First-principles data

formula  space group  system  theory  remark  In 3d core-level shift relative to the same site in the perfect crystal [eV]  In 3d XPS chemical shift vs. the mean of all indium sites in the defect-free crystal [eV]
InGaZnO4  P2/m  W on In's site next to interstitial O, Ga and Zn ordered in rows, charge +3, on the In site with 6 O at 2.17 to 2.23 Å and the O site with 1 Ga at 1.94 Å and 3 In at 2.21 to 2.23 Å, atom: In with 7 O at 2.13 to 2.63 Å, 3.4 Å from the defect  PBEsol ΔSCF on r2SCAN geometries  such values missed their lab check, which had only other elements  1.04  1.02